{"formula": "tetragonal AgTi2", "sg": "I4/mmm, #139", "case": "ε_biaxial = +2%, strain plane (001)", "xc": "GGA-PBEsol", "cell length a [angstrom]": 2.957, "c-axis length [angstrom]": 11.49, "lab value": "unstrained AgTi2 (MoSi2 type (C11b), I4/mmm): a = 2.95 Å"}
{"formula": "half-Heusler BiCoZr", "xc": "PET-OMat-S (machine-learned potential)", "mean atomic volume [Å³/atom]": 20.1}
{"formula": "In5As4Sb", "sg": "R3m", "xc": "LAK", "calculated band gap [eV]": 0.00}
{"formula": "trigonal ordered Ga0.5Al0.5N", "sg": "P3m1, #156", "case": "neutral Ga self-interstitial (Ga_i), vs. pure elements, 48 atoms/cell", "xc": "LDA", "remark": "doubtful: it includes the strain energy of another functional's geometry", "formation energy [eV]": 7.63}
{"formula": "orthorhombic ordered Cd0.5Zn0.5Se", "sg": "Pmc21, #26", "case": "neutral Cd self-interstitial (Cd_i), vs. pure elements, 32 atoms/cell", "xc": "SevenNet-0+D3(BJ) (machine-learned potential)", "formation energy [eV]": 1.34}
{"formula": "Tl3ClBr2", "sg": "P-6m2", "case": "neutral Tl interstitial, under -2.4% of biaxial strain in the (0001) plane (on the ordered crystal's own axes), 24-atom cell, from the pure elements", "xc": "MACE-MPA-0 (machine-learned potential)", "formation energy [eV]": 0.79}
{"formula": "tetragonal ordered Sc0.25Ga0.5Al0.25N", "sg": "P-42m, #111", "case": "neutral Al antisite on the Sc site (Al_Sc), vs. pure elements, 32 atoms/cell", "xc": "PET-OMat-S (machine-learned potential)", "formation energy [eV]": -0.03}
{"formula": "antifluorite dilithium selenide", "xc": "GGA-PBEsol", "calculated band gap [eV]": 2.84}
{"formula": "Al2Cu", "sg": "P-3m1", "case": "(11-20) surface, 7.1 Å film", "xc": "r²SCAN+rVV10", "remark": "doubtful", "density of states within about 0.2 eV of the Fermi energy [states/eV per atom]": 0.466}
{"formula": "tetragonal PbZnPdRu", "sg": "P4mm, #99", "xc": "rev-vdW-DF2", "remark": "doubtful: it includes the strain energy of another functional's geometry", "enthalpy of formation [eV atom⁻¹]": 0.16}
{"formula": "Sn2GeTe2Se4", "case": "2D slab", "xc": "r²SCAN", "remark": "doubtful: it includes the strain energy of another functional's geometry", "ΔE_mix vs. isostructural 2D Sn2GeSe6 and 2D Sn2GeTe6 [meV atom⁻¹]": 16.19}
{"formula": "trigonal Si6Ge5Sn", "sg": "P3m1, #156", "case": "neutral vacant Si site (Va_Si) (site 4 of 6), calculated in a cell of 36 atoms", "xc": "r²SCAN", "remark": "doubtful: the moment doesn't fit the electron count, so bands are partly filled on this k-mesh", "total spin moment per cell [μB]": 0.666, "maximum local spin moment [μB]": 0.056}
{"formula": "trigonal Si3H", "sg": "P-3m1, #164", "case": "2D slab, 2 layers thick", "xc": "rev-vdW-DF2", "electron affinity χ [eV]": 3.94}
{"formula": "orthorhombic NbYSi4", "sg": "Amm2, #38", "case": "neutral vacant Y site (Va_Y), vs. pure elements, 30 atoms/cell", "xc": "GGA-PBE", "formation energy [eV]": 3.77}
{"formula": "monoclinic Al2Ga4Sb3As3", "sg": "Cm, #8", "case": "(010) surface plane, slab thickness = 6.3 Å", "xc": "GGA-PBE", "remark": "doubtful: the gap is so narrow that the bands may be crossed or inverted", "calculated minimum direct energy gap [eV]": 0.322}
{"formula": "trigonal ordered Mg0.5Cd0.5S", "sg": "P3m1, #156", "case": "(11-20) surface plane, slab thickness = 10.2 Å", "xc": "r²SCAN", "ionization potential [eV]": 6.47}